Relaxed structures from a DFT study of Rh(acac)(CO)2 adsorbed on Rh(211) precovered with 7.3 CO per nm²

They can include metastable forms and reference structures, such as a clean host or a free molecule. Learned potentials proposed many of the starting structures, and made any amorphous part.

A slab (C20H7O17Rh121), relaxed in rev-vdW-DF2 with the first 60 atoms held:
165
Lattice="13.4753 0 0 -2.6951 13.2031 0 0 0 27.5" pbc="T T F"
Rh 6.738 0 6
Rh -0.27 1.32 6
Rh 6.199 2.641 6
Rh -0.808 3.961 6
Rh 5.66 5.281 6
Rh -1.347 6.601 6
Rh 5.121 7.922 6
Rh -1.887 9.242 6
Rh 4.582 10.562 6
Rh -2.426 11.883 6
Rh 2.156 0.44 6.778
Rh 8.624 1.76 6.778
Rh 1.617 3.081 6.778
Rh 8.085 4.401 6.778
Rh 1.078 5.721 6.778
Rh 7.546 7.042 6.778
Rh 0.539 8.362 6.778
Rh 7.007 9.682 6.778
Rh 0 11.002 6.778
Rh 6.468 12.323 6.778
Rh 11.05 0.88 7.556
Rh 4.043 2.2 7.556
Rh 10.511 3.521 7.556
Rh 3.504 4.841 7.556
Rh 9.972 6.161 7.556
Rh 2.965 7.482 7.556
Rh 9.433 8.802 7.556
Rh 2.426 10.122 7.556
Rh 8.894 11.443 7.556
Rh 1.887 12.763 7.556
Rh 0 0 8.334
Rh 6.468 1.32 8.334
Rh -0.539 2.641 8.334
Rh 5.929 3.961 8.334
Rh -1.078 5.281 8.334
Rh 5.39 6.601 8.334
Rh -1.617 7.922 8.334
Rh 4.851 9.242 8.334
Rh -2.156 10.562 8.334
Rh 4.312 11.883 8.334
Rh 8.894 0.44 9.112
Rh 1.887 1.76 9.112
Rh 8.355 3.081 9.112
Rh 1.347 4.401 9.112
Rh 7.816 5.721 9.112
Rh 0.808 7.042 9.112
Rh 7.277 8.362 9.112
Rh 0.27 9.682 9.112
Rh 6.738 11.002 9.112
Rh -0.269 12.323 9.112
Rh 4.312 0.88 9.89
Rh 10.78 2.2 9.89
Rh 3.773 3.521 9.89
Rh 10.241 4.841 9.89
Rh 3.234 6.161 9.89
Rh 9.702 7.482 9.89
Rh 2.695 8.802 9.89
Rh 9.163 10.122 9.89
Rh 2.156 11.443 9.89
Rh 8.624 12.763 9.89
Rh 13.193 1.324 10.645
Rh 6.193 2.645 10.634
Rh 5.648 5.28 10.64
Rh 12.123 6.604 10.644
Rh 11.583 9.238 10.644
Rh 11.046 11.887 10.64
Rh 4.021 13.199 10.647
Rh 12.65 3.958 10.655
Rh 5.111 7.919 10.652
Rh 4.573 10.558 10.657
Rh 2.13 0.45 11.444
Rh 8.61 1.749 11.402
Rh 1.603 3.081 11.425
Rh 8.07 4.407 11.435
Rh 1.06 5.717 11.42
Rh 7.517 7.041 11.416
Rh 0.52 8.364 11.417
Rh 6.984 9.677 11.427
Rh -0.022 11.002 11.412
Rh 6.449 12.319 11.411
Rh 11.056 0.854 12.228
Rh 4.022 2.2 12.189
Rh 10.519 3.518 12.182
Rh 3.495 4.847 12.195
Rh 9.953 6.168 12.178
Rh 2.948 7.488 12.205
Rh 9.44 8.823 12.221
Rh 2.436 10.12 12.211
Rh 8.893 11.428 12.178
Rh 1.875 12.757 12.2
Rh 6.464 1.341 12.961
Rh -0.522 2.651 12.988
Rh 5.928 3.953 12.958
Rh 12.361 5.263 12.967
Rh 5.368 6.589 12.972
Rh 11.308 10.578 12.985
Rh 10.777 13.191 12.99
Rh 11.82 7.92 13.075
Rh 4.813 9.221 13.091
Rh 4.247 11.89 13.062
Rh 8.864 0.448 13.741
Rh -0.323 12.304 13.709
Rh 8.317 3.045 13.752
Rh 1.307 4.43 13.787
Rh 0.756 7.017 13.823
Rh 7.253 8.35 13.76
Rh 0.221 9.699 13.756
Rh 6.708 11.021 13.832
Rh 1.869 1.793 13.886
Rh 7.696 5.709 13.852
Rh 4.363 0.892 14.524
Rh 10.792 2.232 14.544
Rh 3.9 3.539 14.539
Rh 10.184 4.866 14.497
Rh 9.671 7.428 14.548
Rh 8.597 12.707 14.511
Rh 3.308 6.18 14.59
Rh 2.679 8.801 14.579
Rh 9.191 10.121 14.559
Rh 2.051 11.445 14.608
C -0.622 8.161 14.874
C 5.9 9.403 14.879
C 5.225 12.24 14.851
C 0.874 5.661 15.331
Rh 13.113 1.143 15.454
C 9.318 3.28 15.585
C 7.066 5.755 15.594
C 5.102 2.367 15.696
C 1.637 2.038 15.765
C 12.165 2.89 15.824
C 8.963 8.63 15.928
C 10.303 6.139 16.031
O -0.94 8.187 16.018
O 5.672 9.324 16.042
C 1.995 10.027 16.042
O 4.849 12.217 15.978
C 3.794 4.846 16.064
C 3.358 7.587 16.061
O -1.994 12.634 16.086
C 1.736 12.815 16.08
O 0.676 5.612 16.485
C 9.342 11.632 16.451
O 5.843 2.482 16.591
C 10.801 11.671 16.556
O 8.911 3.163 16.691
O 12.315 3.657 16.694
O 6.73 5.801 16.692
O 1.901 2.287 16.874
H 8.878 10.75 16.902
O 8.574 8.608 17.042
C 8.647 12.817 16.989
O 11.949 0.731 17.145
H -0.908 10.578 17.096
O 3.855 4.803 17.227
O 10.534 6.163 17.173
O 3.59 7.655 17.199
O 1.639 9.912 17.151
O 1.583 12.871 17.237
H 11.031 9.697 17.422
C -1.956 10.676 17.401
H 6.832 11.719 17.422
H 9.398 0.307 17.562
C 7.352 12.638 17.717
H -1.963 11.082 18.43
H 7.582 12.585 18.795

A slab (C20H7O17Rh121, net moment 0.2 μB), relaxed in rev-vdW-DF2 with the first 60 atoms held:
165
Lattice="13.4753 0 0 -2.6951 13.2031 0 0 0 32.5" pbc="T T F"
Rh 6.738 0 6
Rh -0.27 1.32 6
Rh 6.199 2.641 6
Rh -0.808 3.961 6
Rh 5.66 5.281 6
Rh -1.347 6.601 6
Rh 5.121 7.922 6
Rh -1.887 9.242 6
Rh 4.582 10.562 6
Rh -2.426 11.883 6
Rh 2.156 0.44 6.778
Rh 8.624 1.76 6.778
Rh 1.617 3.081 6.778
Rh 8.085 4.401 6.778
Rh 1.078 5.721 6.778
Rh 7.546 7.042 6.778
Rh 0.539 8.362 6.778
Rh 7.007 9.682 6.778
Rh 0 11.002 6.778
Rh 6.468 12.323 6.778
Rh 11.05 0.88 7.556
Rh 4.043 2.2 7.556
Rh 10.511 3.521 7.556
Rh 3.504 4.841 7.556
Rh 9.972 6.161 7.556
Rh 2.965 7.482 7.556
Rh 9.433 8.802 7.556
Rh 2.426 10.122 7.556
Rh 8.894 11.443 7.556
Rh 1.887 12.763 7.556
Rh 0 0 8.334
Rh 6.468 1.32 8.334
Rh -0.539 2.641 8.334
Rh 5.929 3.961 8.334
Rh -1.078 5.281 8.334
Rh 5.39 6.601 8.334
Rh -1.617 7.922 8.334
Rh 4.851 9.242 8.334
Rh -2.156 10.562 8.334
Rh 4.312 11.883 8.334
Rh 8.894 0.44 9.112
Rh 1.887 1.76 9.112
Rh 8.355 3.081 9.112
Rh 1.347 4.401 9.112
Rh 7.816 5.721 9.112
Rh 0.808 7.042 9.112
Rh 7.277 8.362 9.112
Rh 0.27 9.682 9.112
Rh 6.738 11.002 9.112
Rh -0.269 12.323 9.112
Rh 4.312 0.88 9.89
Rh 10.78 2.2 9.89
Rh 3.773 3.521 9.89
Rh 10.241 4.841 9.89
Rh 3.234 6.161 9.89
Rh 9.702 7.482 9.89
Rh 2.695 8.802 9.89
Rh 9.163 10.122 9.89
Rh 2.156 11.443 9.89
Rh 8.624 12.763 9.89
Rh 6.721 -0.001 10.648
Rh 6.184 2.638 10.649
Rh 12.654 3.958 10.635
Rh 5.637 5.277 10.638
Rh 5.107 7.919 10.638
Rh 4.567 10.561 10.634
Rh 13.192 1.315 10.651
Rh 12.107 6.599 10.654
Rh 11.57 9.237 10.657
Rh 11.03 11.881 10.658
Rh 2.136 0.433 11.421
Rh 8.603 1.756 11.424
Rh 1.592 3.072 11.409
Rh 8.061 4.394 11.408
Rh 1.055 5.718 11.403
Rh 7.526 7.033 11.409
Rh 0.518 8.357 11.421
Rh 6.986 9.683 11.414
Rh -0.031 10.996 11.406
Rh 6.445 12.322 11.408
Rh 11.052 0.884 12.206
Rh 4.045 2.191 12.209
Rh 10.515 3.521 12.183
Rh 3.502 4.838 12.177
Rh 9.978 6.167 12.21
Rh 2.971 7.487 12.202
Rh 9.434 8.799 12.201
Rh 2.425 10.124 12.178
Rh 8.897 11.449 12.206
Rh 1.888 12.775 12.208
Rh -0.539 2.662 12.987
Rh 5.921 3.979 12.978
Rh -1.071 5.26 12.979
Rh 5.389 6.611 12.99
Rh 4.861 9.237 12.994
Rh 11.304 10.558 12.977
Rh 4.305 11.864 12.972
Rh 6.43 1.323 13.103
Rh 11.822 7.913 13.11
Rh 10.733 13.193 13.092
Rh 1.339 4.402 13.697
Rh 7.766 5.71 13.7
Rh 7.231 8.342 13.69
Rh 6.674 10.999 13.704
Rh 8.853 0.417 13.762
Rh 1.841 1.779 13.768
Rh 8.337 3.111 13.762
Rh 0.8 7.002 13.756
Rh 0.259 9.701 13.761
Rh -0.298 12.289 13.764
Rh 3.782 3.538 14.538
Rh 10.246 4.841 14.533
Rh 3.256 6.15 14.545
Rh 2.753 8.826 14.542
Rh 9.092 10.089 14.549
Rh 2.183 11.436 14.538
Rh 4.263 0.871 14.606
Rh 10.84 2.228 14.557
Rh 9.604 7.479 14.596
Rh 8.523 12.767 14.579
C 1 0.205 14.854
C 7.493 1.548 14.86
C -0.556 8.107 14.859
C 11.428 3.743 15.765
C 4.411 5.025 15.778
C 3.381 10.312 15.757
C 8.187 11.283 15.919
O 0.755 0.142 16.017
O 7.239 1.502 16.02
C 9.703 6.065 16.049
C 2.893 7.471 16.038
O -0.78 8.051 16.024
C 11.149 0.922 16.076
C 3.896 2.222 16.072
C 9.734 8.914 16.052
C 1.775 12.688 16.075
O 12.129 3.921 16.685
O 5.113 5.161 16.701
O 4.096 10.478 16.666
O 7.699 11.161 16.978
O 11.206 0.957 17.243
O 3.74 2.269 17.228
O 9.492 5.962 17.194
O 2.758 7.447 17.199
O 10.021 9.002 17.179
O 1.656 12.582 17.232
H 12.476 1.787 19.423
H 9.297 12.536 19.357
H 12.184 4.088 19.473
H -2.421 12.409 19.533
C 10.107 12.446 20.094
C 12.636 1.713 20.497
C 12.413 4.216 20.536
H -0.157 4.835 20.637
H 10 11.515 20.662
C 12.82 0.424 21.025
H 11.595 4.762 21.028
C 12.631 2.903 21.233
O 13.023 0.148 22.264
O 12.805 2.998 22.507
Rh 13.163 1.476 23.789
C 0.033 0.086 24.973
C -0.163 2.69 25.186
O -2.436 12.42 25.689
O -0.06 3.458 26.034
